## oxygen vacancy near the Al2O3/Al0.25Ga0.75N(0001) interface, 3.9 Å into the amorphous Al2O3 from interface 2, the N face, (000-1), of Al0.25Ga0.75N against Al2O3, at a site bonded to 4 Al
HSE06 results
remark: one site in one model; one charge is only metastable; the glass itself may hold the carrier; a lower structure may be missing; this method missed its lab check; includes rebonding
vertical charge transition level above the Al0.25Ga0.75N VBM (charge +1 → +2): 1.90 eV
E(q = +2, geometry of q = +1) − E(q = +2, relaxed geometry): 2.57 eV
ΔQ between the relaxed geometries of charge states +2 and +1: 8.4 amu^½ Å